DFT results

Al0.25Ga0.75N(0001) with an overlayer of Al2O3, Al atom (bonded to 4 O at 1.74 to 1.83 Å; 3.4 Å from the defect's centre; 1.9 Å into the amorphous Al2O3 from the interface at the N face (000-1) of Al0.25Ga0.75N) at an O vacancy (charge +2; 2.9 Å into the amorphous Al2O3 from the interface at the N face (000-1) of Al0.25Ga0.75N) in a stack; r2SCAN ΔSCF on HSE06 geometries (remark: atoms' shifts narrowly missed their lab check; one small model of the interface; the glass has partly ordered; includes a wider rearrangement of the stack; atoms move off their sites; the frozen core made Al's shifts 12% off in test molecules); Al 2p BE shift vs. the same atom without the defect 1.90 eV
alpha-Al2O3, Te(O), charge 0, atom: Al with 5 O at 1.76 to 2.25 Å and 1 Te at 2.36 Å, 2.4 Å from the defect; r2SCAN ΔSCF (remark: such values missed their lab check, which had only other elements); Al 2p core-level shift relative to the perfect crystal -0.61 eV; Al 2p initial-state CLS vs. defect-free bulk -0.23 eV; final-state relaxation contribution to the Al 2p BE shift from the perfect-lattice value -0.38 eV
bilayer of a-Al2O3 on top of a-SiO2, Al atom (bonded to 4 O at 1.71 to 1.85 Å; 2.1 Å from the defect's centre; 0.5 Å into the amorphous Al2O3 from the interface) at an O vacancy (charge +2; 0.5 Å into the amorphous SiO2 from the interface) in a stack; r2SCAN ΔSCF on HSE06 geometries (remark: atoms' shifts narrowly missed their lab check; one small model of the interface; the frozen core made Al's shifts 12% off in test molecules); Al 2p BE shift vs. the same atom without the defect 2.36 eV
wurtzite AlN (space group P63mc), Al on N's site, charge +2, atom: Al with 4 N at 1.84 to 2.06 Å and 1 Al at 2.61 Å, 4.0 Å from the defect; PBEsol ΔSCF on r2SCAN geometries (remark: such values missed their lab check, which had only other elements); Al 2p core-level shift relative to the perfect crystal 1.43 eV
HfZrO4 (space group Pc), (Al(Zr)–Al(Zr)) defect complex, polar orthorhombic phase, Hf and Zr in alternate (001) planes, charge -2, atom: Al with 6 O at 1.85 to 2.20 Å, part of the defect; r2SCAN ΔSCF (remark: such values missed their lab check, which had only other elements); Al 2p XPS chemical shift vs. Al on the Hf site (q = -1) -0.51 eV; initial-state term of ΔE_B(Al 2p) (reference: Al on the Hf site, defect charge -1) -0.55 eV; Al 2p XPS shift due to final-state effects (referenced to aluminum substituting for hafnium in the -1 charge state) 0.04 eV
amorphous Al2O3 on amorphous InGaZnO4, Al atom (bonded to 3 O at 1.75 to 1.79 Å and 1 N at 1.85 Å; bonded to the added N; 3.7 Å into the amorphous Al2O3 from the interface) at an O vacancy with added N (charge -1; 2.6 Å into the amorphous Al2O3 from the interface) in a stack; r2SCAN ΔSCF on HSE06 geometries (remark: atoms' shifts narrowly missed their lab check; one small model of the interface; includes a wider rearrangement of the stack; the frozen core made Al's shifts 12% off in test molecules); Al 2p BE shift vs. the same atom without the defect -0.32 eV
bilayer of a-Al2O3 on top of a-InGaZn4O7, Al atom (bonded to 4 O at 1.81 to 2.05 Å and 1 N at 1.90 Å; bonded to the added N; 2.1 Å into the amorphous Al2O3 from the interface) at an O vacancy with added NH (charge 0; at the interface) in a stack; r2SCAN ΔSCF on HSE06 geometries (remark: atoms' shifts narrowly missed their lab check; one small model of the interface; includes a wider rearrangement of the stack; atoms move off their sites; the frozen core made Al's shifts 12% off in test molecules); Al 2p BE shift vs. the same atom without the defect -0.41 eV
InGaZnO4 (space group P2/m), (Al(Zn)–O(i)) defect complex, Ga and Zn ordered in rows, charge +1, on the O site with 2 Ga at 1.89 to 1.90 Å and 2 Zn at 1.99 to 2.34 Å, atom: Al with 5 O at 1.81 to 1.91 Å, part of the defect; r2SCAN ΔSCF (remark: such values missed their lab check, which had only other elements); Al 2p XPS chemical shift vs. Al on the Ga site (q = 0) 0.40 eV; initial-state term of ΔE_B(Al 2p) (reference: Al on the Ga site, defect charge 0) 0.37 eV; Al 2p XPS shift due to final-state effects (referenced to aluminum substituting for gallium in the 0 charge state) 0.03 eV
amorphous Al2O3 on the (-201) surface of β-Ga2O3, Al atom (bonded to 4 O at 1.74 to 1.77 Å; 4.8 Å into the amorphous Al2O3 from the interface) in a stack; HSE06 ΔSCF (remark: atoms' shifts narrowly missed their lab check; one small model of the interface; the glass has partly ordered; the frozen core made Al's shifts 12% off in test molecules); Al 2p chemical shift from the average binding energy in the bulk-like region of the amorphous Al2O3 -0.34 eV
SiO2 on the polar faces of Al0.25Ga0.75N, Al atom (bonded to 4 N at 1.89 to 1.92 Å; 5.9 Å into the Al0.25Ga0.75N from the interface at the metal face (0001) of Al0.25Ga0.75N) in a stack; PBEsol ΔSCF on HSE06 geometries (remark: atoms' shifts narrowly missed their lab check; one small model of the interface; the frozen core made Al's shifts 12% off in test molecules); Al 2p BE shift (reference: mean peak position inside the Al0.25Ga0.75N) 0.01 eV; Al 2p BE shift due to initial-state effects, relative to the average BE inside the Al0.25Ga0.75N 0.01 eV; final-state screening component of the Al 2p XPS shift from the mean line in the bulk-like region of the Al0.25Ga0.75N 0.00 eV
ZnO(11-20) capped with amorphous Al2O3, Al atom (bonded to 5 O at 1.81 to 1.94 Å; 5.3 Å into the amorphous Al2O3 from the interface) in a stack; HSE06 ΔSCF (remark: atoms' shifts narrowly missed their lab check; one small model of the interface; the frozen core made Al's shifts 12% off in test molecules); Al 2p chemical shift from the average binding energy in the bulk-like region of the amorphous Al2O3 0.02 eV
bilayer of a-ZrO2 on top of a-Al2O3, Al atom (bonded to 6 O at 1.84 to 2.05 Å; 0.1 Å into the amorphous ZrO2 from the interface) in a stack; HSE06 ΔSCF (remark: atoms' shifts narrowly missed their lab check; one small model of the interface; the frozen core made Al's shifts 12% off in test molecules; includes this model's interface dipole); Al 2p chemical shift from the average binding energy in the bulk-like region of the amorphous Al2O3 -0.33 eV
beta-Si3N4 (space group P63/m), (Al(Si)–V(N)) defect complex, charge 0, on the N site with 3 Si at 1.73 Å, atom: Al with 3 N at 1.81 Å, part of the defect; r2SCAN ΔSCF (remark: such values missed their lab check, which had only other elements); Al 2p XPS chemical shift vs. Al on the Si site (q = -1) 1.27 eV; initial-state term of ΔE_B(Al 2p) (reference: Al on the Si site, defect charge -1) 1.56 eV; Al 2p XPS shift due to final-state effects (referenced to aluminum substituting for silicon in the -1 charge state) -0.29 eV
ZnO, (Al(Zn)–Sn(Zn)) defect complex, charge +1, atom: Al with 4 O at 1.76 to 1.80 Å, part of the defect; PBEsol ΔSCF on r2SCAN geometries (remark: such values missed their lab check, which had only other elements); Al 2p XPS chemical shift vs. Al on the Zn site (q = +1) -0.17 eV
Al2O3 on Ga-terminated GaAs(001), Al atom (bonded to 5 O at 1.75 to 1.96 Å; 5.5 Å into the amorphous Al2O3 from the interface) in a stack; HSE06 ΔSCF (remark: atoms' shifts narrowly missed their lab check; one small model of the interface; the frozen core made Al's shifts 12% off in test molecules); Al 2p chemical shift from the average binding energy in the bulk-like region of the amorphous Al2O3 -0.50 eV
amorphous Al2O3 on amorphous InGa3Zn2O8, Al atom (bonded to 5 O at 1.75 to 2.18 Å; 0.1 Å into the amorphous InGa3Zn2O8 from the interface) in a stack; HSE06 ΔSCF (remark: atoms' shifts narrowly missed their lab check; one small model of the interface; the frozen core made Al's shifts 12% off in test molecules; includes this model's interface dipole); Al 2p chemical shift from the average binding energy in the bulk-like region of the amorphous Al2O3 -0.45 eV
amorphous Al2O3 on SnO(001), Al atom (bonded to 4 O at 1.85 to 1.98 Å and 1 Sn at 2.66 Å; 0.6 Å into the amorphous Al2O3 from the interface) in a stack; PBEsol ΔSCF on HSE06+D3(BJ) geometries (remark: atoms' shifts narrowly missed their lab check; one small model of the interface; the frozen core made Al's shifts 12% off in test molecules); Al 2p chemical shift from the average binding energy in the bulk-like region of the amorphous Al2O3 0.07 eV; Al 2p binding energy shift without final-state screening, measured from the average line inside the amorphous Al2O3 0.93 eV; final-state (relaxation) component of the Al 2p chemical shift referenced to the mean peak position inside the amorphous Al2O3 -0.86 eV
monoclinic HfO2, (Al(Hf)–Al(Hf)) defect complex, charge 0, atom: Al with 6 O at 1.83 to 2.20 Å, part of the defect; PBEsol ΔSCF on r2SCAN geometries (remark: such values missed their lab check, which had only other elements); Al 2p XPS chemical shift vs. Al on the Hf site (q = -1) -0.41 eV
Ti3AlC(001)/a-HfO2/Ti3AlC(001) stack, Al atom (bonded to 8 Ti at 2.65 to 2.92 Å; in the electrode's outer plane) in a stack; PBEsol ΔSCF on r2SCAN geometries (remark: atoms' shifts narrowly missed their lab check; one small model of the interface; the stack's own moments are left out; the frozen core made Al's shifts 12% off in test molecules); ΔBE (Al 2p, vs. electrode-interior mean) -0.33 eV; Al 2p BE shift due to initial-state effects, relative to the average BE inside the electrode -0.18 eV; final-state effect on the aluminum 2p binding energy relative to the average inside the electrode -0.15 eV
GaN(0001) with an overlayer of Al2O3, Al atom (bonded to 5 O at 1.81 to 1.91 Å; 2.1 Å from the defect's centre; 1.8 Å into the amorphous Al2O3 from the interface at the Ga face (0001) of GaN) at an O vacancy (charge 0; 0.8 Å into the amorphous Al2O3 from the interface at the Ga face (0001) of GaN) in a stack; PBEsol ΔSCF on HSE06 geometries (remark: atoms' shifts narrowly missed their lab check; one small model of the interface; the glass has partly ordered; the frozen core made Al's shifts 12% off in test molecules); Al 2p binding energy shift relative to the average inside the defect-free amorphous Al2O3 -0.47 eV; Al 2p initial-state shift with respect to the average binding energy in the interior of the amorphous Al2O3 without the defect -0.14 eV; ΔBE(Al 2p), final-state component, w.r.t. avg. BE inside defect-free a-Al2O3 -0.33 eV
bilayer of a-HfO2 on top of a-Al2O3, Al atom (bonded to 3 O at 1.81 to 1.84 Å and 1 Hf at 2.90 Å; 1.6 Å from the defect's centre; 1.2 Å into the amorphous Al2O3 from the interface) at an O vacancy (charge 0; 0.5 Å into the amorphous Al2O3 from the interface) in a stack; PBEsol ΔSCF on HSE06 geometries (remark: atoms' shifts narrowly missed their lab check; one small model of the interface; the frozen core made Al's shifts 12% off in test molecules); Al 2p binding energy shift relative to the average inside the defect-free amorphous Al2O3 -1.29 eV; Al 2p initial-state shift with respect to the average binding energy in the interior of the amorphous Al2O3 without the defect -0.59 eV; ΔBE(Al 2p), final-state component, w.r.t. avg. BE inside defect-free a-Al2O3 -0.70 eV
rhombohedral LaAlO3, Si(Al), charge +1, atom: Al with 6 O at 1.89 to 2.00 Å, 3.8 Å from the defect; r2SCAN ΔSCF (remark: such values missed their lab check, which had only other elements); Al 2p core-level shift relative to the perfect crystal 0.26 eV; Al 2p initial-state CLS vs. defect-free bulk 0.25 eV; final-state relaxation contribution to the Al 2p BE shift from the perfect-lattice value 0.01 eV
bilayer of a-Al2O3 on top of a-In3GaZn2O8, Al atom (bonded to 4 O at 1.74 to 1.82 Å; 4.8 Å from the defect's centre; 0.3 Å into the amorphous In3GaZn2O8 from the interface) at an O vacancy with added NH (charge +3; spin moment 1 μB; 1.0 Å into the amorphous In3GaZn2O8 from the interface) in a stack; PBEsol ΔSCF on HSE06 geometries (remark: atoms' shifts narrowly missed their lab check; one small model of the interface; the mean of any spin-split line; includes a wider rearrangement of the stack; atoms move off their sites; the frozen core made Al's shifts 12% off in test molecules; includes this model's interface dipole); Al 2p binding energy shift relative to the average inside the defect-free amorphous Al2O3 0.09 eV
Al2O3 on Ge(001), Al atom (bonded to 5 O at 1.77 to 2.10 Å; 2.0 Å into the amorphous Al2O3 from the interface) in a stack; PBEsol ΔSCF on HSE06 geometries (remark: atoms' shifts narrowly missed their lab check; one small model of the interface; the frozen core made Al's shifts 12% off in test molecules); Al 2p chemical shift from the average binding energy in the bulk-like region of the amorphous Al2O3 -0.04 eV; Al 2p binding energy shift without final-state screening, measured from the average line inside the amorphous Al2O3 0.20 eV; final-state (relaxation) component of the Al 2p chemical shift referenced to the mean peak position inside the amorphous Al2O3 -0.24 eV
amorphous Al2O3 sandwiched between TiN(001) electrodes with 5.2 additional O atoms/nm², Al atom (bonded to 5 O at 1.78 to 2.09 Å; 2.1 Å from the defect's centre; 3.8 Å into the amorphous Al2O3 from the electrode's outer plane) at interstitial H (2.5 Å into the amorphous Al2O3 from the electrode's outer plane) in a stack; LAK ΔSCF on r2SCAN geometries (remark: atoms' shifts narrowly missed their lab check; one small model of the interface; the stack has a lower, rebuilt form; the frozen core made Al's shifts 12% off in test molecules); Al 2p BE shift vs. the same atom without the defect 0.83 eV
W(110)/a-Al2O3/W(110) stack with 6.2 extra O atoms per nm², Al atom (bonded to 4 O at 1.75 to 1.78 Å; 3.0 Å into the amorphous Al2O3 from the electrode's outer plane) in a stack; PBEsol ΔSCF on r2SCAN geometries (remark: atoms' shifts narrowly missed their lab check; one small model of the interface; the stack has a lower, rebuilt form; the shift's zero is unsure by a few tenths of an eV; the frozen core made Al's shifts 12% off in test molecules); Al 2p binding energy shift relative to the average in amorphous Al2O3 at 3 to 5.5 Å from the metal 0.01 eV; Al 2p core-level shift in the initial-state approximation with respect to the mean line in the amorphous Al2O3 between 3 and 5.5 Å from the metal -0.02 eV; final-state part of the Al 2p CLS (vs. a-Al2O3 mean, 3–5.5 Å from the metal) 0.03 eV